DFT results

According to DFT-PBEsol, CrMoCN (P3m1) (+1% biaxial strain in the (0001) plane) has a cell volume per atom of 11.0 A^3/atom.
According to DFT-r2SCAN, Mo$_2$Ru$_3$ (P$\bar{3}$m1, #164) (2.5 GPa) has a cell volume per atom of 14.4 A^3/atom.